Calculated properties

cubic ZrRu2Sn [Fm-3m] (-0.5% biaxial strain in the (001) plane) was studied in DFT-LDA, where its DOS near EF (about ±0.2 eV) equals 0.116 states/eV per atom.
Within SCAN, hexagonal MoAl [P63/mmc] is found to have a DOS near EF (about ±0.2 eV) of 0.595 states/eV per atom and an average electron speed at the Fermi level of 6.444 10⁵ m/s.
Within HSE, orthorhombic CoTeI [Pmmn] is found to have a DOS near EF (about ±0.2 eV) of 0.207 states/eV per atom.
orthorhombic YWO4 [Cmmm] (-2% biaxial strain in the (001) plane) was studied in LAK, where its DOS near EF (about ±0.2 eV) equals 0.405 states/eV per atom.
Within GGA-PBEsol, TaMo2VSi4 [Pmm2] is found to have a DOS near EF (about ±0.2 eV) of 0.583 states/eV per atom, a Hill shear modulus of 51.29 GPa, a Young's modulus (Voigt–Reuss–Hill average) of 141.6 GPa, a polycrystalline Poisson's ratio ν (Hill average) of 0.380, an aggregate compressional wave velocity VP of 5.851 km/s and a transverse acoustic velocity vT in polycrystalline form of 2.572 km/s.
Within MS2, CdYZn4 [P6/mmm] is found to have a DOS near EF (about ±0.2 eV) of 0.442 states/eV per atom.
tetragonal Cu2Al [I4/mmm] was studied in optB88-vdW, where its DOS near EF (about ±0.2 eV) equals 0.258 states/eV per atom and its average electron speed at the Fermi level equals 10.11 10⁵ m/s.
trigonal Nb2W3Co4 [P-3m1] was studied in HSE12s, where its DOS near EF (about ±0.2 eV) equals 0.435 states/eV per atom, its spin polarization near the Fermi level equals 14.59 % and its maximum site-projected spin moment equals 2.119 Bohr magnetons.
TiNbMoAl5 [P4/mmm] was studied in SOGGA, where its DOS near EF (about ±0.2 eV) equals 0.636 states/eV per atom.
Within DFT-LDA, orthorhombic Au2CdGeSe2Te2 [Fmm2] (on the lattice of Ag2CdGeSe2Te2) is found to have a DOS near EF (about ±0.2 eV) of 0.163 states/eV per atom.
Within r2SCAN+rVV10, tetragonal LuCoPO [P4/nmm] is found to have a DOS near EF (about ±0.2 eV) of 0.217 states/eV per atom, a spin polarization near the Fermi level of 35.37 % and a maximum site-projected spin moment of 0.539 Bohr magnetons.
monoclinic InPt2Si2 [C2/m] was studied in HSE, where its DOS near EF (about ±0.2 eV) equals 0.193 states/eV per atom.
Within GGA-PBEsol, tetragonal RuAuZn2 [P4/mmm] is found to have a DOS near EF (about ±0.2 eV) of 0.399 states/eV per atom, an average electron speed at the Fermi level of 5.144 10⁵ m/s, a Hill shear modulus of 73.99 GPa, a Young's modulus (Voigt–Reuss–Hill average) of 195.5 GPa, an elastic constant C11 of 277.9 GPa and an elastic constant C12 of 124.0 GPa.
Within HSE, cubic nickel disilicide [Fm-3m] (+1.2% biaxial strain in the (111) plane) is found to have a DOS near EF (about ±0.2 eV) of 0.243 states/eV per atom, an average electron speed at the Fermi level of 7.553 10⁵ m/s, a strain energy Es of 3.180 meV/atom and an average in-plane normal stress (+ tensile, − compressive) of 3.484 GPa.
hexagonal Ba3Ca [P-6m2] was studied in HISS, where its DOS near EF (about ±0.2 eV) equals 1.220 states/eV per atom.
Within r²SCAN, tetragonal SrAg2Au2 [I4/mmm] is found to have a DOS near EF (about ±0.2 eV) of 0.381 states/eV per atom, an unscreened plasma energy averaged over polarisation directions of 5.333 eV, an ab-plane unscreened plasma frequency of 4.461 eV, a c-axis Drude plasma frequency of 6.747 eV, a direction-averaged resistivity scaling figure of merit (ρ0λ) of 15.39 10⁻¹⁶ Ω m² and a (ρλ)_ab of 21.33 10⁻¹⁶ Ω m².
Within WC, tetragonal RhNi2Co3 [P4/mmm] is found to have a DOS near EF (about ±0.2 eV) of 1.346 states/eV per atom, a spin polarization near the Fermi level of -57.79 % and a maximum site-projected spin moment of 1.766 Bohr magnetons.
Ba3GeN [Pm-3m] (on the lattice of Ba3SnN) was studied in vdW-DF-cx, where its DOS near EF (about ±0.2 eV) equals 1.466 states/eV per atom.
Within HSEsol, tetragonal BaCdPt2Al [I-4m2] (on the lattice of BaCdPt2In) is found to have a DOS near EF (about ±0.2 eV) of 0.385 states/eV per atom.
hexagonal Cu2Zn4AlSi [P-6m2] was studied in GGA-PBEsol, where its DOS near EF (about ±0.2 eV) equals 0.291 states/eV per atom.
Within revTPSS, W3Fe [Fm-3m] (remark: not the ground state) is found to have a DOS near EF (about ±0.2 eV) of 0.549 states/eV per atom, an average electron speed at the Fermi level of 3.093 10⁵ m/s, a spin polarization near the Fermi level of 17.79 % and a maximum site-projected spin moment of 1.902 Bohr magnetons.
Within WC, ScZrTi2P2 [I4mm] is found to have a DOS near EF (about ±0.2 eV) of 0.721 states/eV per atom.
AgCu5 [P4/mmm] (at 20 GPa) was studied in r²SCAN, where its DOS near EF (about ±0.2 eV) equals 0.268 states/eV per atom.
Within PBEsol+SOC, CaIrRuGe2 [I-4m2] (on the lattice of CaCoRuGe2) is found to have a DOS near EF (about ±0.2 eV) of 0.529 states/eV per atom.